Simulation summary

Task: estimate the r2SCAN result for the HgRb2GeSe4(100) surface [No. 82] (15.5 Å film).
Answer: specific surface energy 0.2 J/m²

Q: What does EAM (force field) give for Pt5W [No. 155]?
A: The cell volume per atom is 16 Å^3/atom.

Q: What does rVV10 give for CuSnSb [P3m1]?
A: The near-Fermi-level density of states (DOS, window half-width ≈ 0.4 eV) is 0.440 states/eV per atom, the C11 is 42.08 GPa, the C12 is 6.49 GPa, the C13 is 24.48 GPa, the C33 is 53.06 GPa and the C44 is 11.60 GPa.

Q: What does PBEsol give for Rh4UYB4C2 [No. 65]?
A: The average distance d_avg from Y to the 4 nearest atoms is 2.647 Å.